Simulation summary

Formula	Space group	Case	Method	Remark	Result
MFM capacitor at 0 V (ferroelectric: tetragonal P4mm PbTiO$_{3}$ (001), both electrodes: Pt (001))	-	17 cation planes thick, ending in TiO2, fcc Pt strained to fit the film, abrupt single-domain model, with Zr in place of all the outermost cations at its top interface, polarized away from the top interface	RPBE on r2SCAN+rVV10 geometries	not checked against measurements	top-interface CBO shift from the stoichiometric-interface value -0.26 eV
crystalline MnCl$_{2}$	R-3m	etch reaction MnCl2(s) + CO(g) → MnCl2(CO)(g)	ωB97M-V//r2SCAN+rVV10	only r2SCAN+rVV10 has a lab check's verdict	overall energy of reaction per atom etched 2.15 eV
amorphous SiOₓ with x = 1.5 (modelled as Si44O66)	-	reaction Si-Si + H2O → Si-OH + H-Si of one molecule with one Si-Si bond, at one 2.33 Å bond picked as typical, with the attacked Si bonded to 3 O and 1 Si, and the leaving Si to 1 O and 3 Si at angles of 104°, 108° and 114° to the bond, in the product	r2SCAN+rVV10	the glass is a bond-switching model	Bader charge on the attacked Si atom 3.26 e; Bader charge on the leaving Si atom 1.76 e; Bader effective charge of the O atom originating from the molecule -1.51 e; net atomic charge of the transferred H from Bader analysis -0.66 e
OH- and NH-terminated β-Si$_{3}$N$_{4}$(0001) (6.0 OH/nm², 6.0 NH/nm²)	-	reaction N-H* + butanal → N-(butanal·H)*, 1.50 nm² supercell	r2SCAN+rVV10	this method missed its lab check on barriers; a lower path may exist; the slab has a lower form	activation barrier from the adsorbed state 2.28 eV; E$_{TS}$ relative to the separated reactants 1.50 eV
Sb-doped SiGe (F-43m, 7.3×10²⁰ cm⁻³, 3.12% of Ge sites substituted)	-	long-range-ordered alloy, regularly spaced neutral dopants, constrained to the pristine r2SCAN cell, no SO coupling	LAK on r2SCAN geometries	the same calculation in HSE06 missed its lab check	computed E$_{g}$(charged) − E$_{g}$(neutral) for the undoped host with as many extra electrons in jellium -0.003 eV; electron optical mass in the jellium-doped pure host at equal carrier density 0.376 m0; unscreened plasma energy ħω_p of the undoped host at the same electron density in jellium 1.64 eV
monoclinic hafnium oxide	-	Ag incorporated on the Hf sublattice, M$_{tot}$ = 1 μ_B at q = +2, M$_{tot}$ = 0 μ_B at q = +1, metastable state at q = +1	HISS	the host also self-traps holes; such values missed their lab check	vertical hole photoionization energy of the defect in charge state +2 2.06 eV
gas-phase reaction Hf(MeCp)2Me(OMe) + HF → Hf(MeCp)MeF(OMe) + MeCpH	-	-	ωB97M(2)//PBE0-D3(BJ)	not checked against measurements	reaction enthalpy at 298 K -28.6 kJ mol⁻¹
shorted SrRuO$_{3}$(001)/BaTiO$_{3}$(001)/SrRuO$_{3}$(001) MFM stack (tetragonal P4mm ferroelectric, RuO$_{2}$ electrode termination)	-	17 cation planes thick, ending in BaO, cubic perovskite SrRuO3 strained to fit the film, abrupt single-domain model, with La in place of all the outermost cations at its top interface, polarized away from the top interface, planes counted from the interface that the polarization points away from	r2SCAN+rVV10	not checked against measurements	Bader charge averaged over the cations in cation plane 1 2.16 e; Bader charge averaged over the cations in cation plane 2 2.30 e; Bader charge averaged over the cations in cation plane 3 1.56 e; Bader charge averaged over the cations in cation plane 4 2.29 e; Bader charge averaged over the cations in cation plane 5 1.56 e; Bader charge averaged over the cations in cation plane 6 2.29 e
Al (aluminum)	Fm$\bar{3}$m	tensile axis [111], superimposed isotropic tension held at 2 GPa, remaining stresses relaxed, with the hydrostatically expanded crystal as the stress and strain reference	PBEsol	past the first instability in r2SCAN	true tensile stress at 17.5% strain 8.78 GPa; true tensile stress at 20% strain 9.24 GPa; true tensile stress at 22.5% strain 9.55 GPa; true tensile stress at 25% strain 9.75 GPa; true tensile stress at 27.5% strain 9.85 GPa; true tensile stress at 30% strain 9.85 GPa
4-atom Rh cluster on the bare TiN(100) surface	-	unreacted on the surface	RPBE	the same calculation in r2SCAN+rVV10 missed its lab check	energy of the heaped or upright form less the flat-lying form -0.33 eV
gas-phase ion-pair formation e⁻ + GeMe3(OSiMe3) → GeMe2(OSiMe3)⁺ + CH3⁻ + e⁻	-	-	r2SCAN-D4//ωB97X-D3(BJ)	not checked against measurements	thermodynamic energy threshold E$_{thr}$ at 0 K 9.53 eV
In-Ga-Zn oxide (amorphous, 2:2:1 metal atomic ratio)	-	O atom (bonded to 2 In, 1 Ga and 1 Zn at 1.86 to 2.26 Å), pristine structure from quench run 5	HSE06 on r2SCAN geometries	such values missed their lab check; a learned potential made the glass	NQCC C_Q for ¹⁷O -4.83 MHz
silicon (100) surface, 2×1 dimer reconstruction, with one hydrogen atom on each dimer atom	-	butanethiol adsorbed, 1.18 nm² supercell	r2SCAN+rVV10	-	difference in cell dipole moment, after minus before adsorption (positive if its positive end points outward) 0.20 e Å; ΔE$_{ZPE}$ of adsorption 0.02 eV; entropy of adsorption in the harmonic approximation at 250 °C and 1 bar -162 J/(mol K)
amorphous InGaZnO$_{4}$ with a low mass density of 5.53 g cm⁻³	-	O atom (bonded to 2 In and 2 Ga at 1.90 to 2.39 Å), pristine structure from quench run 8	LAK on r2SCAN geometries	such values missed their lab check; a learned potential made the glass	NQCC C_Q for ¹⁷O 1.66 MHz
unsupported 8-cation-layer ZrO$_{2}$ (110) slab cleaved from the monoclinic P21/c phase	-	H$_{2}$O coverage of 5 per 39 Å² on each side	r2SCAN+rVV10	not checked against measurements	⟨M–OH⟩ bond length for surface OH shared by 3 metal centers 2.28 Å; average q$_{Bader}$ of surface OH bound to 3 cations -0.71 e; avg. Bader charge of surface H$_{2}$O (no cation bonds) 0.00 e; average bond length d$_{avg}$ between surface H$_{2}$O and its 1 coordinating cation 2.23 Å; ⟨q$_{Bader}$⟩ of μ_1-H$_{2}$O at the surface -0.02 e
the reaction Mo(CH2CHCH2)Cp(CO)2* → Mo(CH2CHCH2)(CO)2* + (Cp)* on Mo(110)	-	-	optB88-vdW//rev-vdW-DF2	the same calculation in rev-vdW-DF2 missed its lab check; it probably has a faster way to split; DFT didn't follow the whole path	energy barrier for the surface reaction from the adsorbed initial state 1.37 eV; transition-state energy referenced to the vapor-phase reactant -3.48 eV
step in which adsorbed CHCHCHCHC(C)O and adsorbed O react to give adsorbed CCHCHCHC(C)O and adsorbed OH on Ir(211)	-	-	RPBE//rev-vdW-DF2	a much lower path may exist	activation energy relative to the separately adsorbed reactants 1.94 eV
amorphous indium-gallium oxide (3:1 In:Ga)	-	O atom (bonded to 3 In and 1 Ga at 1.86 to 2.33 Å), pristine structure from quench run 1	HSE06 on r2SCAN geometries	such values missed their lab check; a learned potential made the glass	NQCC C_Q for ¹⁷O -3.31 MHz
gas-phase reaction SiBr(CH3)3 → SiBr(CH3)2 + CH3	-	-	ωB97M-V//PBE0-D3(BJ)	not checked against measurements	reaction enthalpy at 298 K 394.1 kJ mol⁻¹
gas-phase ion-pair formation e⁻ + OtBu → tBu⁺ + O⁻ + e⁻	-	parent molecule: tert-butoxyl radical	ωB97M-V//ωB97X-D3(BJ)	not checked against measurements	thermodynamic energy threshold E$_{thr}$ at 0 K 9.12 eV
Ru substituting for one Cu atom at a depth of 1.0 Å in Al-terminated θ-CuAl$_{2}$(001)	-	-	rev-vdW-DF2	-	Δz of Ru from the topmost clean-surface atoms (positive outward) -0.92 Å; displacement Δr of Ru from its nominal lattice site 0.06 Å; Ru–Al NN distance 2.50 Å; Ru–Cu NN distance 2.58 Å; Bader charge on Ru -3.50 e; maximum host-atom displacement Δr$_{max}$ 0.27 Å
clean W(110)	-	reaction AlMe3 → C3H8Al* + H* (by C-H scission; AlMe3 = trimethylaluminium) at a full inhibitor layer of butanethiol (bound by BuSH → C4H9* + S* + ½ H2; 2.7 per nm²), 1.48 nm² supercell	rev-vdW-DF2//r2SCAN+rVV10	not checked against measurements; the inhibitors move aside, over an unknown barrier	E$_{TS}$ relative to the separated reactants 0.45 eV; activation barrier from the adsorbed state 1.29 eV; ΔE$_{TS}$, inhibited minus uninhibited surface, each at its best site 1.86 eV
He + Sn system (two neutral atoms in free space)	-	lowest electronic state found, positive when Sn carries the partial positive charge	scalar-relativistic r2SCAN	-	dipole moment function μ(R) at R = 1.4 Å -1.69 D; dipole moment function μ(R) at R = 1.5 Å -1.51 D; dipole moment function μ(R) at R = 1.6 Å -1.34 D; dipole moment function μ(R) at R = 1.8 Å -1.03 D; dipole moment function μ(R) at R = 2 Å -0.76 D; dipole moment function μ(R) at R = 2.2 Å -0.54 D
Heusler Au$_{2}$ScAl	-	r²SCAN geometry	HSE06 + Boltzmann transport with a constant mean free path	the same calculation in r2SCAN missed its lab check	ordinary Hall effect (OHE) coefficient at 295 K (weak field, negative for electrons) 1.47 ×10⁻¹⁰ m³/C
NiSi$_{2}$ (nickel disilicide)	Fm$\bar{3}$m	free-standing (111) slab, 0.62 nm thick,, 6 atomic layers thick, terminated on each side by Si 0.78 Å above the next Ni plane before relaxation, ordered top-side F adsorption at 8×10¹⁴ atoms/cm², [10$\bar{1}$] transport at 300 K	PBEsol on rescaled r2SCAN geometries	not checked against measurements	ballistic conductance per unit width 5.60 G₀/nm; ballistic conductance per unit area 0.697 ×10¹⁵ S/m²; ballistic conductance per area normalized to the bulk value 1.19; σ/σ$_{bulk}$ (same constant τ) 1.20
vitreous Si$_{4}$O$_{5}$N$_{2}$	-	reaction Si-O + NH3 → Si-NH2 + H-O of one molecule with one Si-O bond, single typical site: bond length 1.61 Å, Si under attack with 3 O and 1 N neighbors, departing O with 2 Si neighbors and a bond angle of 131°	rev-vdW-DF2 on r2SCAN+rVV10 geometries	not checked against measurements; a learned potential made the glass	E(pre-reaction complex) − E(empty glass) − E(free molecule) 0.27 eV
bond scission in Ta(NH$_{3}$)I$_{3}$* to give TaI$_{3}$* and NH$_{3}$* on the N-terminated ε-TaN(10$\bar{1}$1) slab	-	-	harmonic transition-state theory on rev-vdW-DF2	this method missed its lab check on barriers; only an estimate, as no saddle converged	decadic logarithm of the forward rate coefficient in s⁻¹ at 200 °C 7.5; decadic logarithm of the forward rate coefficient in s⁻¹ at 300 °C 8.6; decadic logarithm of the forward rate coefficient in s⁻¹ at 400 °C 9.5; log10 of the reverse rate coefficient in s⁻¹ per surface site at 300 °C, for unit coverages of the reacting species 1.7
reactant complex of the gas-phase ligand exchange Ni(CH2CHCH2)Cp + AlCl3 → NiCpCl + Al(CH2CHCH2)Cl2	-	total electron spin 0	PBE0-D3(BJ)//ωB97X-D3(BJ)	not checked against measurements; spin-contaminated	H$_{rel}$ (298 K, separated reactants as zero) -66.8 kJ mol⁻¹
the aqueous cleavage of the Ge-Si bond of GeH2(SiH3)-SiH3 (a cluster model of SiGe) by OH⁻ with N(CH3)4⁺	-	3 further explicit waters, etchant at 1 mol/L, its parts already together, direct path with no adduct	PBE0-D3(BJ)/SMD//B3LYP-D4	this method missed its lab check; ωB97M-V's barriers for Ge and SiGe are far above those from measured etch rates	activation free energy at 25 °C (largest rise from the reactants or any earlier minimum) 112.7 kJ mol⁻¹; log10 of the Eyring rate constant per bond (s⁻¹) at 25 °C and 1 M preassociated etchant -6.9
SiH3SiH2 adsorbed on Si-terminated tetragonal MoSi2(112) precovered with 4.0 N(CH3)2 per nm²	-	surface cell area 1.24 nm²	rev-vdW-DF2	-	net QTAIM charge on the adsorbate -0.09 e; ΔWF on adsorption 0.26 eV; highest adsorbate normal-mode frequency (harmonic approximation) 2153 cm-1
an isolated pair of neutral C and Os atoms	-	lowest electronic state found, head-on collision, by centre-of-mass energy	scalar-relativistic r2SCAN	not checked against measurements	closest-approach distance at 300 eV 0.643 Å; closest-approach distance at 1000 eV 0.4424 Å; closest-approach distance at 3000 eV 0.2948 Å
beta-Ga2O3	C2/m	As on O's site, charge -1, on the O site with 3 Ga at 1.84 to 1.94 Å	r2SCAN	such values missed their lab check	initial-state O 1s ΔBE referenced to the defect-free host (1 atom, distance to defect center 2.8 Å, algebraic minimum over 2 nonequivalent sites at that distance) -0.81 eV; initial-state O 1s core-level binding energy shift relative to the pristine crystal, averaged over 2 atoms at 2.8 Å from the defect center (higher value of 2 inequivalent site types at that distance) -0.60 eV; defect-induced change in the 1s binding energy of one oxygen atom 2.9 Å from the center of the defect (initial-state model, relative to the perfect crystal) -0.80 eV; defect-induced change in the 1s binding energy of one oxygen atom 3.0 Å from the center of the defect (initial-state model, relative to the perfect crystal) -0.66 eV; oxygen 1s initial-state chemical shift in binding energy, referenced to the perfect lattice and averaged over the 2 atoms in the lower-valued of 2 distinct sets lying 3.2 Å from the centre of the defect -0.43 eV; O 1s BE(defective) − BE(pristine), initial state only, single atom, higher-valued of 2 kinds of site at 3.2 Å from the defect centre -0.38 eV